Calculated properties

Task: estimate the TASK result for hcp Ni(10-11) surface (P63/mmc, #194) (9.4 Å thin film).
Answer: density of states within about 0.2 eV of the Fermi energy 1.711 states/eV per atom, spin polarisation of the electronic states near the Fermi level -85.25 % and largest local magnetic moment (spin contribution) 0.849 μ_B